Computed values

monoclinic HfO2 (P21/c), Ti on Hf's site, in its lowest form at each charge by HSE (remark: the supercell may bias an open shell's anisotropy; not checked against measurements) → formation energy change ΔE_form at the VBM for defect charge -1 and a -1.5% hydrostatic change in cell volume -18 meV, formation energy change ΔE_form at the VBM for defect charge -1 and a +1.5% hydrostatic change in cell volume 35 meV, strain-induced shift in formation energy under -2% in-plane biaxial strain on (001), q = -1, EF = E_VBM -10 meV, strain-induced shift in formation energy under +2% in-plane biaxial strain on (001), q = -1, EF = E_VBM 14 meV, strain-induced shift in formation energy for charge state q = -1 with EF at the valence band maximum, uniaxial stress along [100], ε = -1% 27 meV, strain-induced shift in formation energy for charge state q = -1 with EF at the valence band maximum, uniaxial stress along [100], ε = +1% -30 meV